When Li3LuBi2 (P-3m1) is calculated with r²SCAN, the density is 7.70 g/cm³, the energy above competing phases is -9 meV/atom, the cohesive energy is 3.00 eV/atom and the states at Fermi level is 0.013 per eV per atom.

We ran r2SCAN+U+rVV10 on O3-cobalt dioxide and found that its density is 5.07 g/cm³ and its energy above competing phases is 199 meV/atom.

When ZrRhZn2 (Fm-3m) is calculated with r²SCAN, the density is 8.81 g/cm³, the cohesive energy is 3.99 eV/atom and the states at Fermi level is 0.376 per eV per atom.

We ran r2SCAN+rVV10 on LaSbTe (Pnma) and found that its density is 6.87 g/cm³, its energy above competing phases is -97 meV/atom, its cohesive energy is 4.67 eV/atom and its states at Fermi level is 0.05 per eV per atom.

When GdPt₂Si (Pnma, #62) is calculated with r²SCAN, the density is 13.47 g/cm³, the energy above competing phases is 3 meV/atom, the cohesive energy is 6.21 eV/atom and the states at Fermi level is 0.36 per eV per atom.

We ran r²SCAN on C₂Ta₃ (R3̄m, #166) and found that its density is 14.81 g/cm³, its cohesive energy is 8.53 eV/atom and its states at Fermi level is 0.245 per eV per atom.

We ran r2SCAN+rVV10 on BrCl₂CsCu (I4/mcm, #140) and found that its density is 4.27 g/cm³, its energy above competing phases is -1 meV/atom, its cohesive energy is 3.16 eV/atom and its states at Fermi level is 0.14 per eV per atom.

We ran r²SCAN on Ni₂Np (Fd3̄m, #227) and found that its density is 13.18 g/cm³, its energy above competing phases is -35 meV/atom, its cohesive energy is 4.86 eV/atom and its states at Fermi level is 0.49 per eV per atom.

When B₂HfNi₂ (I4/mmm, #139) is calculated with r²SCAN, the density is 10.44 g/cm³, the energy above competing phases is 32 meV/atom, the cohesive energy is 6.29 eV/atom and the states at Fermi level is 0.50 per eV per atom.

When CoCs₃FeO₅ (Pm, #6) is calculated with r2SCAN+U, the density is 4.52 g/cm³ and the energy above competing phases is 39 meV/atom.

When Hf₂MnSi₂ (P4/mbm, #127) is calculated with r²SCAN, the density is 9.51 g/cm³, the energy above competing phases is 53 meV/atom, the cohesive energy is 5.78 eV/atom and the states at Fermi level is 0.42 per eV per atom.

We ran r²SCAN on rubidium hexafluoroantimonate (RbSbF₆) (R3̄, #148) and found that its density is 4.14 g/cm³, its energy above competing phases is -272 meV/atom and its cohesive energy is 3.86 eV/atom.

When KFe2N2 (I4/mmm) is calculated with PBE, the density is 4.52 g/cm³, the energy above competing phases is -58 meV/atom, the cohesive energy is 4.41 eV/atom and the states at Fermi level is 0.50 per eV per atom.

We ran r2SCAN+rVV10 on Rb₂(OH)₂·H₂O (Imm2, #44) and found that its density is 3.02 g/cm³, its energy above competing phases is 26 meV/atom and its cohesive energy is 3.52 eV/atom.

When Ba₂O₉Si₃Sr (C2/c, #15) is calculated with r²SCAN, the density is 3.99 g/cm³, the energy above competing phases is 9 meV/atom and the cohesive energy is 6.27 eV/atom.

When lead bromide iodide (PbIBr) (Pnma, #62) is calculated with PBE, the density is 5.63 g/cm³ and the cohesive energy is 2.65 eV/atom.

When Ag₂Br₄Fe (Pmn2₁, #31) is calculated with r2SCAN+U+rVV10, the density is 4.88 g/cm³ and the energy above competing phases is 72 meV/atom.

When B₂N₂Ti₃ (R3̄m, #166) is calculated with PBE, the density is 5.01 g/cm³, the energy above competing phases is 31 meV/atom, the cohesive energy is 6.96 eV/atom and the states at Fermi level is 0.25 per eV per atom.

We ran r2SCAN+rVV10 on AlCl₄Rb (Pnma, #62) and found that its density is 2.41 g/cm³, its energy above competing phases is -99 meV/atom and its cohesive energy is 3.74 eV/atom.

When lithium manganese(III) oxide (LiMnO₂) (Cmc2₁, #36) is calculated with r2SCAN+U+rVV10, the density is 4.23 g/cm³ and the energy above competing phases is 51 meV/atom. Measurements on LiMnO2 (orthorhombic, Pmmn) find a density of 4.2 g/cm³.

We ran r2SCAN+U on FeF2 (C2/m) and found that its density is 4.27 g/cm³ and its energy above competing phases is 48 meV/atom. Experiment gives FeF2 (rutile, P42/mnm) a density of 4.28 g/cm³.

We ran r2SCAN+rVV10 on ThGe (Fm-3m) and found that its density is 9.03 g/cm³, its cohesive energy is 6.09 eV/atom and its states at Fermi level is 0.24 per eV per atom. When it is measured, the density is 9.17 g/cm³ (theoretical).

We ran r2SCAN+rVV10 on potassium tetrafluoroiodate (KIF₄) (I4/mcm, #140) and found that its density is 3.64 g/cm³, its energy above competing phases is 10 meV/atom and its cohesive energy is 3.07 eV/atom.

We ran r2SCAN+rVV10 on potassium superoxide (KO₂) (Immm, #71) and found that its density is 2.42 g/cm³, its energy above competing phases is -67 meV/atom and its cohesive energy is 3.20 eV/atom. In experiments on KO2 (I4/mmm), the density is 2.14 g/cm³.